First-principles data

[DFT (PBEsol)] Zr2SnC MAX phase in P63/mmc: resistivity at 300 K = 17.1 μΩ cm
[DFT (PBEsol)] D019 WIr3: resistivity at 300 K = 16.1 μΩ cm
[DFT (PBEsol)] Hg3 Li1 in No. 194: resistivity at 300 K = 16.6 μΩ cm
[DFT (PBEsol)] Zr2TlC in P63/mmc: resistivity at 300 K = 14.0 μΩ cm